Computed values

crystal	space group	functional	result
ordered Mg0.4Cd0.2Zn0.4S	I-4m2	Boltzmann equation in r2SCAN	ratio of coherence conductivity κc to total lattice thermal conductivity κL at 300 K (BTE with the r2SCAN functional) 1.60 %; anisotropy factor κ_lat(max)/κ_lat(min) at T = 300 K from the BTE with the r2SCAN meta-GGA 1.69; lowest directional κL at 300 K (r2SCAN, phonon BTE) 6.31 W/(m K); mean ratio of phonon line width to phonon frequency at 300 K (DFT-BTE, r2SCAN) 1.39 %; isotropic average of the lattice thermal conductivity tensor at 300 K (Boltzmann transport, r2SCAN meta-GGA) 9.19 W/(m K); average lattice thermal conductivity at 300 K for a grain size of 20 nm (r2SCAN) 2.71 W/(m K)
rhombohedral LaGaO3	R-3c	Boltzmann equation in r2SCAN	ratio of coherence conductivity κc to total lattice thermal conductivity κL at 300 K (BTE with the r2SCAN functional) 15.89 %; anisotropy factor κ_lat(max)/κ_lat(min) at T = 300 K from the BTE with the r2SCAN meta-GGA 1.29; smallest principal value of the lattice thermal conductivity tensor at 300 K calculated with the r²SCAN functional 3.06 W/(m K); mean ratio of phonon line width to phonon frequency at 300 K (DFT-BTE, r2SCAN) 3.82 %; isotropic average of the lattice thermal conductivity tensor at 300 K (Boltzmann transport, r2SCAN meta-GGA) 3.36 W/(m K)
Ag2ZnSnTe4	I-4	Boltzmann equation in r2SCAN	ratio of coherence conductivity κc to total lattice thermal conductivity κL at 300 K (BTE with the r2SCAN functional) 4.63 %; anisotropy factor κ_lat(max)/κ_lat(min) at T = 300 K from the BTE with the r2SCAN meta-GGA 1.02; lowest directional κL at 300 K (r2SCAN, phonon BTE) 1.70 W/(m K); mean ratio of phonon line width to phonon frequency at 300 K (DFT-BTE, r2SCAN) 3.87 %; isotropic average of the lattice thermal conductivity tensor at 300 K (Boltzmann transport, r2SCAN meta-GGA) 1.72 W/(m K)
Lu4Zr3O12	P-1	Boltzmann equation in r2SCAN	ratio of coherence conductivity κc to total lattice thermal conductivity κL at 300 K (BTE with the r2SCAN functional) 10.00 %; anisotropy factor κ_lat(max)/κ_lat(min) at T = 300 K from the BTE with the r2SCAN meta-GGA 1.37; lowest directional κL at 300 K (r2SCAN, phonon BTE) 4.13 W/(m K); mean relative phonon linewidth at 300 K (r2SCAN) 2.4 %; isotropic average of the lattice thermal conductivity tensor at 300 K (Boltzmann transport, r2SCAN meta-GGA) 4.91 W/(m K)